First-principles data

RbAgBaBr4 (rubidium silver barium bromide) (P21/m, #11) by r²SCAN+rVV10 shifted to the HSE06 gap → refractive index at 589 nm (along b) 1.83, refractive index at 589 nm (at 47° from a) 1.86, refractive index at 589 nm (at 28° from c) 1.88